Simulation summary

A V_Si⁰ center (next to 1 C) in C1 Si7 (P4̄3m, No. 215) (32-atom cell, Si-rich) was studied in PET-OMAD-S (machine-learned potential), where its defect formation energy equals 2.2 eV.
Within PBEsol, a V_Zr⁰ center in C1 Hf1 N1 Zr1 (R3m, No. 160) (28-atom cell, from the pure elements) is found to have a defect formation energy of 5.7 eV.
A V_Cd⁰ center in Al1 Cd1 In1 O4 (Cm, No. 8) (under -1.6% of biaxial strain in the (11-20) plane (on the ordered crystal's own axes), 28-atom cell, from the pure elements) was studied in MACE-MPA-0 (machine-learned potential), where its defect formation energy equals 3.9 eV.
Within PBE, a Nᵢ⁰ center in Ge3 Hf3 N8 (R3, No. 146) (28-atom cell, from the pure elements) (remark: doubtful: it includes the strain energy of another functional's geometry) is found to have a defect formation energy of 1.7 eV.
A V_Ge⁰ center (site 3 of 11) in Ge11 Si1 (P1, No. 1) (24-atom cell, Si-rich) was studied in PBE, where its defect formation energy equals 2.6 eV.
A neutral Na vacancy in NaMnAs (P4/nmm) (24-atom cell, from the pure elements) was studied in PBEsol, where its defect formation energy equals 1.1 eV.
Within PBE, a Si_Ge⁰ center in ordered Ge₁.₅Si₁.₅N₄ (P6̄, No. 174) (28-atom cell, from the pure elements) is found to have a defect formation energy of -2.3 eV.
Within PET-OMat-S (machine-learned potential), a Hᵢ⁰ center in ordered Si₀.₅Ge₂.₅N₄ (Pm, No. 6) (28-atom cell, from the pure elements) is found to have a defect formation energy of 0.6 eV.
Within PET-OMat-S (machine-learned potential), a V_Br⁰ center in Br1 P1 Zn2 (R3m, No. 160) (28-atom cell, from the pure elements) is found to have a defect formation energy of 2.7 eV.
Within LDA, a Sbᵢ⁰ center in Bi1 Sb1 Se1 Te2 (P1̄, No. 2) (30-atom cell, from the pure elements) (remark: doubtful: it includes the strain energy of another functional's geometry) is found to have a defect formation energy of 1.4 eV.
A Se_W⁰ center in ordered W₀.₅Mo₀.₅S₀.₅Se₁.₅ (P3m1, No. 156) (under -2% of biaxial strain in the (0001) plane, 24-atom cell, from the pure elements) was studied in PBEsol (remark: doubtful: it includes the strain energy of another functional's geometry), where its defect formation energy equals 5.9 eV.
A V_F⁰ center in L-SbOF (Pnma, No. 62) (24-atom cell, from the pure elements) was studied in PBE+D3(BJ), where its defect formation energy equals 4.4 eV.
A V_N⁰ center in Al1 N1 (48-atom cell, N-rich) was studied in r²SCAN+D4 (remark: doubtful: it includes the strain energy of another functional's geometry), where its defect formation energy equals 6.8 eV.
Within PBEsol, a V_Si⁰ center (site 4 of 4) in Ge7 Si4 Sn1 (P3m1, No. 156) (36-atom cell, from the pure elements) is found to have a defect formation energy of 2.2 eV.
Within LDA, a V_B⁰ center (4-fold site) in B2 N1 P1 (P3m1, No. 156) (36-atom cell, from the pure elements) (remark: doubtful: it includes the strain energy of another functional's geometry) is found to have a defect formation energy of 0.8 eV.
A V_O⁰ center (site 4 of 4) in ordered Ge₀.₇₅Si₀.₂₅O₂ (C2, No. 5) (24-atom cell, from the pure elements) was studied in PBEsol (remark: doubtful: it includes the strain energy of another functional's geometry), where its defect formation energy equals 3.2 eV.
Within RPBE+D3, a neutral Ga vacancy (site 4 of 4) in Ga4SbAs3 (P3m1) (32-atom cell, from the pure elements) (remark: doubtful: it includes the strain energy of another functional's geometry) is found to have a defect formation energy of 1.2 eV.
Within PBE, a neutral K vacancy in KNa2AuO2 (Pnnm) (24-atom cell, from the pure elements) is found to have a defect formation energy of 2.4 eV.
Within r2SCAN, a neutral Mo vacancy in MoW2N3 (R32) (24-atom cell, from the pure elements) is found to have a defect formation energy of -2.0 eV.
Within r2SCAN, a V_Ge⁰ center (site 4 of 9) in ordered Ge₀.₉Sn₀.₁ (R3m, No. 160) (30-atom cell, Sn-rich) (remark: doubtful: it includes the strain energy of another functional's geometry) is found to have a defect formation energy of 3.0 eV.
Within AM05, a V_P⁰ center in Ga1 P1 (32-atom cell, Ga-rich) (remark: doubtful: it includes the strain energy of another functional's geometry) is found to have a defect formation energy of 2.8 eV.
Within PBE, a Va_V⁰ center in Nb1 O4 V1 (Pmma, No. 51) (24-atom cell, from the pure elements) is found to have a defect formation energy of 1.5 eV.
Within PBEsol, an Oᵢ⁰ center in Nb1 O2 (I4₁/a, No. 88) (24-atom cell, Nb-rich) is found to have a defect formation energy of 2.2 eV.
A neutral O vacancy (next to 2 Ga and 1 In) in InGa2AlO6 (Cm) (30-atom cell, from the pure elements) was studied in r²SCAN+D4 (remark: doubtful: it includes the strain energy of another functional's geometry), where its defect formation energy equals 3.5 eV.